r2SCAN meta-GGA predicts that an O atom (bonded to 2 In and 1 Ga; to 3 In and 1 Ga without the defect; 1.53 Å from the defect) at interstitial H (charge +1; as a hydroxyl; nearest metals Ga at 2.3 Å, In at 2.4 Å, In at 2.6 Å, Ga at 2.7 Å and In at 2.9 Å) in amorphous In-Ga-O with In:Ga = 1:2 (remark: not checked against measurements; a learned potential made the glass; without the cell's charged background, about 0.2 eV higher per unit of positive charge; with the core hole its sign may differ) has an initial-state contribution to the O 1s binding energy shift from the average over O atoms in the defect-free film of -0.12 eV and an O 1s binding energy shift without final-state effects, relative to the same atom in the absence of the defect of 0.20 eV.
r2SCAN meta-GGA predicts that an O atom (bonded to 2 Ga and 2 Zn; 3.57 Å from the defect) at an O vacancy (charge +2; the missing O was bonded to 2 Ga and 1 Zn; nearest metals Ga at 1.8 Å, Zn at 1.9 Å, Ga at 2.7 Å, Ga at 2.7 Å and Ga at 3.4 Å) in amorphous In-Ga-Zn oxide (In:Ga:Zn = 2:1:1) (remark: not checked against measurements; a learned potential made the glass; without the cell's charged background, about 0.2 eV higher per unit of positive charge; with the core hole its sign may differ) has an initial-state contribution to the O 1s binding energy shift from the average over O atoms in the defect-free film of 0.17 eV and an O 1s binding energy shift without final-state effects, relative to the same atom in the absence of the defect of -0.32 eV.
r2SCAN meta-GGA gives an O atom (bonded to 2 In and 2 Zn; 3.38 Å from the defect) at an O vacancy (charge 0; the missing O was bonded to 2 In and 2 Zn; nearest metals Zn at 1.6 Å, In at 1.9 Å, In at 2.4 Å, Zn at 2.6 Å and Ga at 3.3 Å) in amorphous 1:1:2 indium-gallium-zinc oxide (remark: not checked against measurements; a learned potential made the glass; with the core hole its sign may differ) an initial-state contribution to the O 1s binding energy shift from the average over O atoms in the defect-free film of -0.12 eV and an O 1s binding energy shift without final-state effects, relative to the same atom in the absence of the defect of -0.07 eV.
r2SCAN meta-GGA predicts that an O atom (bonded to 1 In and 2 Ga; 3.31 Å from the defect) at interstitial H (charge -1; as a hydroxyl; nearest metals Zn at 2.7 Å, Ga at 2.7 Å, Ga at 2.9 Å, In at 2.9 Å and Ga at 3.2 Å) in amorphous 1:3:2 indium-gallium-zinc oxide (remark: not checked against measurements; a learned potential made the glass; metals trap two of the electrons, and in HSE06 such forms are almost never as stable as charge +1; without the cell's charged background, about 0.2 eV higher per unit of positive charge; with the core hole its sign may differ) has an initial-state contribution to the O 1s binding energy shift from the average over O atoms in the defect-free film of -0.31 eV and an O 1s binding energy shift without final-state effects, relative to the same atom in the absence of the defect of -0.39 eV.
r2SCAN meta-GGA gives an O atom (bonded to 4 In; 2.93 Å from the defect) at an O vacancy holding one H (charge +1; as H on metal; the missing O was bonded to 2 In and 1 Ga; nearest metals Ga at 1.9 Å, In at 2.1 Å, In at 2.7 Å, In at 3.3 Å and In at 3.5 Å) in amorphous In-Ga oxide (In:Ga = 2:1) (remark: not checked against measurements; a learned potential made the glass; without the cell's charged background, about 0.2 eV higher per unit of positive charge; with the core hole its sign may differ) an initial-state contribution to the O 1s binding energy shift from the average over O atoms in the defect-free film of 0.94 eV and an O 1s binding energy shift without final-state effects, relative to the same atom in the absence of the defect of 0.25 eV.
r2SCAN meta-GGA gives an O atom (bonded to 2 Ga and 1 Zn; 3.36 Å from the defect) at an O vacancy (charge 0; the missing O was bonded to 1 Ga and 3 Zn; nearest metals Ga at 1.4 Å, Zn at 2.0 Å, Zn at 2.4 Å, Zn at 2.5 Å and Ga at 3.4 Å) in amorphous Ga-Zn-O with Ga:Zn = 1:2 (remark: not checked against measurements; a learned potential made the glass; includes a lasting rearrangement of the glass; with the core hole its sign may differ) an initial-state contribution to the O 1s binding energy shift from the average over O atoms in the defect-free film of -0.67 eV and an O 1s binding energy shift without final-state effects, relative to the same atom in the absence of the defect of -0.59 eV.
r2SCAN meta-GGA predicts that an O atom (bonded to 2 In and 2 Ga; 3.69 Å from the defect) at interstitial H (charge -1; as H on metal; nearest metals In at 1.8 Å, In at 1.9 Å, Ga at 2.9 Å, Ga at 3.0 Å and Ga at 3.1 Å) in amorphous In-Ga-Zn oxide (In:Ga:Zn = 3:2:1) (remark: not checked against measurements; a learned potential made the glass; usually not the lowest form at this charge; includes a lasting rearrangement of the glass; without the cell's charged background, about 0.2 eV higher per unit of positive charge; with the core hole its sign may differ) has an initial-state contribution to the O 1s binding energy shift from the average over O atoms in the defect-free film of -0.13 eV and an O 1s binding energy shift without final-state effects, relative to the same atom in the absence of the defect of 0.02 eV.
r2SCAN meta-GGA gives an O atom (bonded to 1 In and 2 Ga; to 2 In and 2 Ga without the defect; 3.15 Å from the defect) at interstitial H (charge +1; as a hydroxyl; nearest metals Ga at 2.3 Å, Ga at 2.5 Å, In at 2.7 Å, In at 2.8 Å and Ga at 3.3 Å) in amorphous In-Ga oxide (In:Ga = 1:1) (remark: not checked against measurements; a learned potential made the glass; includes a lasting rearrangement of the glass; without the cell's charged background, about 0.2 eV higher per unit of positive charge; with the core hole its sign may differ) an initial-state contribution to the O 1s binding energy shift from the average over O atoms in the defect-free film of -0.35 eV and an O 1s binding energy shift without final-state effects, relative to the same atom in the absence of the defect of -0.25 eV.
r2SCAN meta-GGA predicts that an O atom (bonded to 2 In and 2 Zn; 3.59 Å from the defect) at an O vacancy (charge +2; the missing O was bonded to 3 In and 1 Zn; nearest metals In at 2.2 Å, In at 2.3 Å, Zn at 2.7 Å, In at 2.7 Å and In at 3.4 Å) in amorphous In-Zn-O with In:Zn = 5:1 (remark: not checked against measurements; a learned potential made the glass; without the cell's charged background, about 0.2 eV higher per unit of positive charge; with the core hole its sign may differ) has an initial-state contribution to the O 1s binding energy shift from the average over O atoms in the defect-free film of 0.53 eV and an O 1s binding energy shift without final-state effects, relative to the same atom in the absence of the defect of -0.07 eV.
r2SCAN meta-GGA predicts that an O atom (bonded to 2 In and 1 Zn; to 2 In and 2 Zn without the defect; 3.03 Å from the defect) at interstitial H (charge -1; as a hydroxyl; nearest metals Zn at 2.4 Å, Zn at 2.7 Å, Zn at 2.7 Å, In at 2.8 Å and In at 2.9 Å) in amorphous In-Zn-O with In:Zn = 2:1 (remark: not checked against measurements; a learned potential made the glass; it may ionize in a larger cell; metals trap two of the electrons, and in HSE06 such forms are almost never as stable as charge +1; includes a lasting rearrangement of the glass; without the cell's charged background, about 0.2 eV higher per unit of positive charge; with the core hole its sign may differ) has an initial-state contribution to the O 1s binding energy shift from the average over O atoms in the defect-free film of -0.66 eV and an O 1s binding energy shift without final-state effects, relative to the same atom in the absence of the defect of -0.83 eV.
r2SCAN meta-GGA predicts that an O atom (bonded to 3 Ga; 3.36 Å from the defect) at an O vacancy (charge +2; the missing O was bonded to 3 Ga; nearest metals Ga at 1.8 Å, Ga at 2.4 Å, Ga at 2.6 Å, Ga at 2.9 Å and Ga at 3.3 Å) in amorphous Ga-Zn-O with Ga:Zn = 5:1 (remark: not checked against measurements; a learned potential made the glass; includes a lasting rearrangement of the glass; without the cell's charged background, about 0.2 eV higher per unit of positive charge; with the core hole its sign may differ) has an initial-state contribution to the O 1s binding energy shift from the average over O atoms in the defect-free film of 0.18 eV and an O 1s binding energy shift without final-state effects, relative to the same atom in the absence of the defect of -0.06 eV.
r2SCAN meta-GGA gives an O atom (bonded to 2 In and 1 Ga; to 2 In and 2 Ga without the defect; 2.44 Å from the defect) at an O vacancy holding two H (charge 0; as two H on metals; the missing O was bonded to 2 In and 2 Ga; nearest metals Ga at 2.2 Å, In at 2.3 Å, In at 2.4 Å, Ga at 2.5 Å and In at 3.4 Å) in amorphous In-Ga-Zn oxide (In:Ga:Zn = 2:3:1) (remark: not checked against measurements; a learned potential made the glass; with the core hole its sign may differ) an initial-state contribution to the O 1s binding energy shift from the average over O atoms in the defect-free film of 0.20 eV and an O 1s binding energy shift without final-state effects, relative to the same atom in the absence of the defect of -0.27 eV.
r2SCAN meta-GGA predicts that an O atom (bonded to 2 Ga and 1 Zn; 2.62 Å from the defect) at interstitial H (charge -1; as a hydroxyl; nearest metals Zn at 2.2 Å, Zn at 2.5 Å, Ga at 2.7 Å, Ga at 2.8 Å and Ga at 3.0 Å) in amorphous Ga-Zn-O with Ga:Zn = 1:1 (remark: not checked against measurements; a learned potential made the glass; metals trap two of the electrons; without the cell's charged background, about 0.2 eV higher per unit of positive charge; with the core hole its sign may differ) has an initial-state contribution to the O 1s binding energy shift from the average over O atoms in the defect-free film of -0.27 eV and an O 1s binding energy shift without final-state effects, relative to the same atom in the absence of the defect of -0.16 eV.
r2SCAN meta-GGA gives an O atom (bonded to 2 In, 1 Ga and 1 Zn; 3.17 Å from the defect) at interstitial H (charge -1; as H on metal; nearest metals Zn at 1.9 Å, Ga at 2.0 Å, In at 2.1 Å, In at 3.1 Å and In at 3.1 Å) in amorphous 10:1:1 indium-gallium-zinc oxide (remark: not checked against measurements; a learned potential made the glass; usually not the lowest form at this charge; without the cell's charged background, about 0.2 eV higher per unit of positive charge; with the core hole its sign may differ) an initial-state contribution to the O 1s binding energy shift from the average over O atoms in the defect-free film of 0.64 eV and an O 1s binding energy shift without final-state effects, relative to the same atom in the absence of the defect of 0.09 eV.
r2SCAN meta-GGA gives an O atom (neighbours In at 2.04 Å (which has 4 O), In at 2.05 Å (6 O), In at 2.10 Å (5 O)) in amorphous In-Ga-Zn oxide (In:Ga:Zn = 3:1:1) (defect-free, quenched sample 6) (remark: not checked against measurements; a learned potential made the glass) an initial-state contribution to the O 1s binding energy shift from the average over O atoms in the defect-free film of 0.23 eV.
r2SCAN meta-GGA predicts that an O atom (bonded to 1 In and 2 Zn; to 2 In and 2 Zn without the defect; 2.90 Å from the defect) at an O vacancy (charge 0; the missing O was bonded to 1 In and 2 Zn; nearest metals In at 1.2 Å, Zn at 1.8 Å, Zn at 1.8 Å, In at 3.4 Å and Zn at 3.5 Å) in amorphous In-Zn-O with In:Zn = 1:1 (remark: not checked against measurements; a learned potential made the glass; with the core hole its sign may differ) has an initial-state contribution to the O 1s binding energy shift from the average over O atoms in the defect-free film of -0.37 eV and an O 1s binding energy shift without final-state effects, relative to the same atom in the absence of the defect of -0.42 eV.
r2SCAN meta-GGA predicts that an O atom (bonded to 1 Ga and 2 Zn; 3.14 Å from the defect) at an O vacancy holding one H (charge +1; as H on metal; the missing O was bonded to 1 Ga and 3 Zn; nearest metals Ga at 1.8 Å, Zn at 2.1 Å, Zn at 2.6 Å, Zn at 2.8 Å and Ga at 3.2 Å) in amorphous Ga-Zn-O with Ga:Zn = 1:5 (remark: not checked against measurements; a learned potential made the glass; without the cell's charged background, about 0.2 eV higher per unit of positive charge; with the core hole its sign may differ) has an initial-state contribution to the O 1s binding energy shift from the average over O atoms in the defect-free film of -0.24 eV and an O 1s binding energy shift without final-state effects, relative to the same atom in the absence of the defect of -0.05 eV.
r2SCAN meta-GGA gives an O atom (bonded to 1 In, 1 Ga and 2 Zn; 3.70 Å from the defect) at an O vacancy (charge +2; the missing O was bonded to 2 In and 1 Zn; nearest metals In at 2.2 Å, In at 2.3 Å, Zn at 2.5 Å, Zn at 2.9 Å and Ga at 3.5 Å) in amorphous 2:1:2 indium-gallium-zinc oxide (remark: not checked against measurements; a learned potential made the glass; without the cell's charged background, about 0.2 eV higher per unit of positive charge; with the core hole its sign may differ) an initial-state contribution to the O 1s binding energy shift from the average over O atoms in the defect-free film of 0.42 eV and an O 1s binding energy shift without final-state effects, relative to the same atom in the absence of the defect of 0.13 eV.
r2SCAN meta-GGA predicts that an O atom (bonded to 2 In and 2 Zn; 1.75 Å from the defect) at interstitial H (charge -1; as a hydroxyl; nearest metals Zn at 2.5 Å, In at 2.5 Å, Zn at 2.6 Å, In at 2.7 Å and Zn at 2.7 Å) in amorphous In-Zn-O with In:Zn = 1:3 (remark: not checked against measurements; a learned potential made the glass; it may ionize in a larger cell; metals trap two of the electrons, and in HSE06 such forms are almost never as stable as charge +1; without the cell's charged background, about 0.2 eV higher per unit of positive charge; with the core hole its sign may differ) has an initial-state contribution to the O 1s binding energy shift from the average over O atoms in the defect-free film of 0.06 eV and an O 1s binding energy shift without final-state effects, relative to the same atom in the absence of the defect of 0.10 eV.
r2SCAN meta-GGA predicts that an O atom (bonded to 1 In, 2 Ga and 1 Zn; 2.62 Å from the defect) at an O vacancy with two H 2.2 and 4.7 Å away (charge +2; as one H on metal and a hydroxyl; the missing O was bonded to 2 In, 1 Ga and 1 Zn; the metals nearest to the vacant site are Zn at 2.0 Å, Ga at 2.1 Å, In at 2.5 Å, In at 2.9 Å and Ga at 3.2 Å) in amorphous In-Ga-Zn oxide (In:Ga:Zn = 1:2:1) (remark: not checked against measurements; a learned potential made the glass; without the cell's charged background, about 0.2 eV higher per unit of positive charge; with the core hole its sign may differ) has an initial-state contribution to the O 1s binding energy shift from the average over O atoms in the defect-free film of 0.50 eV and an O 1s binding energy shift without final-state effects, relative to the same atom in the absence of the defect of -0.14 eV.
r2SCAN meta-GGA gives an O atom (bonded to 2 Ga and 1 Zn; 3.07 Å from the defect) at an O vacancy (charge +2; the missing O was bonded to 1 In, 2 Ga and 1 Zn; nearest metals In at 2.4 Å, Ga at 2.5 Å, Zn at 2.7 Å, Ga at 2.8 Å and Zn at 3.2 Å) in amorphous 1:4:1 indium-gallium-zinc oxide (remark: not checked against measurements; a learned potential made the glass; includes a lasting rearrangement of the glass; without the cell's charged background, about 0.2 eV higher per unit of positive charge; with the core hole its sign may differ) an initial-state contribution to the O 1s binding energy shift from the average over O atoms in the defect-free film of 0.08 eV and an O 1s binding energy shift without final-state effects, relative to the same atom in the absence of the defect of -0.01 eV.
r2SCAN meta-GGA predicts that an O atom (bonded to 4 In; 3.81 Å from the defect) at an O vacancy holding one H (charge -1; as H on metal; the missing O was bonded to 4 In; nearest metals In at 1.6 Å, In at 2.0 Å, In at 2.3 Å, In at 2.7 Å and In at 3.8 Å) in amorphous 4:1:1 indium-gallium-zinc oxide (remark: not checked against measurements; a learned potential made the glass; it may ionize in a larger cell; metals trap two of the electrons, and in HSE06 such forms are almost never as stable as charge +1; without the cell's charged background, about 0.2 eV higher per unit of positive charge; with the core hole its sign may differ) has an initial-state contribution to the O 1s binding energy shift from the average over O atoms in the defect-free film of 0.30 eV and an O 1s binding energy shift without final-state effects, relative to the same atom in the absence of the defect of 0.15 eV.
r2SCAN meta-GGA predicts that an O atom (bonded to 1 In and 2 Ga; 2.64 Å from the defect) at an O vacancy holding one H (charge +1; as H on metal; the missing O was bonded to 1 In and 2 Ga; nearest metals Ga at 1.7 Å, In at 2.1 Å, Ga at 2.3 Å, Ga at 3.2 Å and Ga at 3.4 Å) in amorphous In-Ga-O with In:Ga = 1:5 (remark: not checked against measurements; a learned potential made the glass; without the cell's charged background, about 0.2 eV higher per unit of positive charge; with the core hole its sign may differ) has an initial-state contribution to the O 1s binding energy shift from the average over O atoms in the defect-free film of 0.64 eV and an O 1s binding energy shift without final-state effects, relative to the same atom in the absence of the defect of 0.10 eV.
r2SCAN meta-GGA gives an O atom (bonded to 3 Ga; 2.61 Å from the defect) at an O vacancy holding one H (charge -1; as H on metal; the missing O was bonded to 3 Ga; nearest metals Ga at 1.7 Å, Ga at 1.7 Å, Ga at 2.0 Å, Ga at 3.3 Å and Ga at 3.3 Å) in amorphous Ga2O3 (remark: not checked against measurements; a learned potential made the glass; metals trap two of the electrons; without the cell's charged background, about 0.2 eV higher per unit of positive charge; with the core hole its sign may differ) an initial-state contribution to the O 1s binding energy shift from the average over O atoms in the defect-free film of 0.03 eV and an O 1s binding energy shift without final-state effects, relative to the same atom in the absence of the defect of -0.17 eV.
r2SCAN meta-GGA gives an O atom (bonded to 1 In, 1 Ga and 1 Zn; 2.93 Å from the defect) at an O vacancy holding two H (charge 0; as two H on metals; the missing O was bonded to 2 In and 2 Zn; nearest metals In at 2.2 Å, In at 2.2 Å, Zn at 2.4 Å, Zn at 3.1 Å and Zn at 3.1 Å) in amorphous 2:1:3 indium-gallium-zinc oxide (remark: not checked against measurements; a learned potential made the glass; with the core hole its sign may differ) an initial-state contribution to the O 1s binding energy shift from the average over O atoms in the defect-free film of -0.38 eV and an O 1s binding energy shift without final-state effects, relative to the same atom in the absence of the defect of -0.05 eV.
r2SCAN meta-GGA predicts that an O atom (bonded to 3 In and 1 Zn; 3.24 Å from the defect) at an O vacancy (charge +2; the missing O was bonded to 3 In and 1 Zn; nearest metals Zn at 2.1 Å, In at 2.5 Å, In at 2.6 Å, In at 2.8 Å and Zn at 3.1 Å) in amorphous 5:1:3 indium-gallium-zinc oxide (remark: not checked against measurements; a learned potential made the glass; includes a lasting rearrangement of the glass; without the cell's charged background, about 0.2 eV higher per unit of positive charge; with the core hole its sign may differ) has an initial-state contribution to the O 1s binding energy shift from the average over O atoms in the defect-free film of 0.28 eV and an O 1s binding energy shift without final-state effects, relative to the same atom in the absence of the defect of 0.05 eV.
r2SCAN meta-GGA gives an O atom (bonded to 4 In; 3.20 Å from the defect) at interstitial H (charge -1; as H on metal; nearest metals In at 1.9 Å, In at 2.7 Å, In at 2.9 Å, In at 3.1 Å and In at 3.2 Å) in In2O3 (amorphous) (remark: not checked against measurements; a learned potential made the glass; usually not the lowest form at this charge; without the cell's charged background, about 0.2 eV higher per unit of positive charge; with the core hole its sign may differ) an initial-state contribution to the O 1s binding energy shift from the average over O atoms in the defect-free film of -0.08 eV and an O 1s binding energy shift without final-state effects, relative to the same atom in the absence of the defect of -0.05 eV.
r2SCAN meta-GGA predicts that an O atom (bonded to 3 Ga; 3.61 Å from the defect) at interstitial H (charge -1; as a hydroxyl; nearest metals Ga at 2.4 Å, Zn at 2.5 Å, Zn at 2.6 Å, Zn at 2.6 Å and Ga at 2.7 Å) in amorphous Ga-Zn-O with Ga:Zn = 2:1 (remark: not checked against measurements; a learned potential made the glass; metals trap two of the electrons; includes a lasting rearrangement of the glass; without the cell's charged background, about 0.2 eV higher per unit of positive charge; with the core hole its sign may differ) has an initial-state contribution to the O 1s binding energy shift from the average over O atoms in the defect-free film of 0.63 eV and an O 1s binding energy shift without final-state effects, relative to the same atom in the absence of the defect of 0.24 eV.
r2SCAN meta-GGA predicts that an O atom (bonded to 3 In; 2.64 Å from the defect) at interstitial H (charge +1; as a hydroxyl; nearest metals Ga at 2.5 Å, In at 2.6 Å, In at 2.9 Å, In at 3.0 Å and In at 3.1 Å) in amorphous In-Ga-O with In:Ga = 3:1 (remark: not checked against measurements; a learned potential made the glass; without the cell's charged background, about 0.2 eV higher per unit of positive charge; with the core hole its sign may differ) has an initial-state contribution to the O 1s binding energy shift from the average over O atoms in the defect-free film of 0.21 eV and an O 1s binding energy shift without final-state effects, relative to the same atom in the absence of the defect of 0.19 eV.
r2SCAN meta-GGA predicts that an O atom (bonded to 2 Ga and 1 Zn; 2.85 Å from the defect) at interstitial H (charge -1; as a hydroxyl; nearest metals Zn at 2.4 Å, Ga at 2.4 Å, Zn at 2.5 Å, Zn at 2.6 Å and Ga at 2.6 Å) in amorphous In-Ga-Zn oxide (In:Ga:Zn = 1:3:6) (remark: not checked against measurements; a learned potential made the glass; metals trap two of the electrons, and in HSE06 such forms are almost never as stable as charge +1; includes a lasting rearrangement of the glass; without the cell's charged background, about 0.2 eV higher per unit of positive charge; with the core hole its sign may differ) has an initial-state contribution to the O 1s binding energy shift from the average over O atoms in the defect-free film of -0.24 eV and an O 1s binding energy shift without final-state effects, relative to the same atom in the absence of the defect of -0.08 eV.
r2SCAN meta-GGA gives an O atom (bonded to 2 In and 2 Zn; to 2 In and 1 Zn without the defect; 2.55 Å from the defect) at interstitial H (charge -1; as H on metal; nearest metals In at 1.8 Å, Zn at 1.9 Å, Zn at 2.1 Å, In at 2.9 Å and In at 2.9 Å) in amorphous In-Zn-O with In:Zn = 1:2 (remark: not checked against measurements; a learned potential made the glass; usually not the lowest form at this charge; without the cell's charged background, about 0.2 eV higher per unit of positive charge; with the core hole its sign may differ) an initial-state contribution to the O 1s binding energy shift from the average over O atoms in the defect-free film of -0.47 eV and an O 1s binding energy shift without final-state effects, relative to the same atom in the absence of the defect of -0.22 eV.